marcasite-type osmium ditelluride(100) slab, 10.5 Å thick layer; DFT (r2SCAN) (remark: doubtful); work function: 4.64 eV
Mg3Sc4Al(110) slab (space group P4/mmm), 4.9 Å thick layer; DFT (PBEsol); work function: 3.69 eV
TaRh2, slab model of the (001) surface, thickness ≈ 12 Å, Co substituted for the outermost Rh; hybrid DFT (HSE06); work function: 3.89 eV
RhAl3 (space group P63/mmc), (0001) surface, 3.9 Å film; DFT (PBEsol); work function: 3.44 eV
L12 Pt3In(111) slab, 11.5 Å thick layer; hybrid DFT (HSE06); work function: 4.85 eV
CoAu3Cu2Sn6(100) slab (space group C2/m), 13.0 Å thick layer; hybrid DFT (HSE06); work function: 4.68 eV
NiCu2Al (space group R3m), (11-20) surface, 5.2 Å film; DFT-LDA; work function: 4.35 eV
HfNb2B4(100) slab (space group Immm), 7.9 Å thick layer; r2SCAN+SOC; work function: 4.02 eV
NbNi2Al5(100) slab (space group I4/mmm), 7.9 Å thick layer; HISS; work function: 4.42 eV
Ti2FeIn, slab model of the (110) surface, ca. 8 Å thick, in the ordered crystal's own setting; SCAN+rVV10; work function: 4.61 eV
YAuCuIn, slab model of the (110) surface, thickness ≈ 10 Å, Pt substituted for the outermost Au; MGGAC; work function: 3.85 eV
PtAgBi2 (space group P-3m1), (10-10) surface, 3.8 Å film; r2SCAN+SOC (remark: doubtful); work function: 4.31 eV
Hf6AgSb2, slab model of the (10-10) surface, ≈13-Å-thick layer with the outermost Hf substituted by Ti, indices in the ordered crystal's lattice basis; DFT (PBEsol) (remark: doubtful); work function: 3.90 eV
NiAu2, slab model of the (001) surface, thickness ≈ 13 Å, Pd substituted for the outermost Au; hybrid DFT (HSE06) (remark: doubtful); work function: 4.67 eV
Ta2Nb(100) slab (space group I4/mmm), 6.6 Å thick layer; HISS+SOC; work function: 3.95 eV
Ca4YIn5(110) slab (space group P4/mmm), 10.7 Å thick layer; HISS; work function: 3.42 eV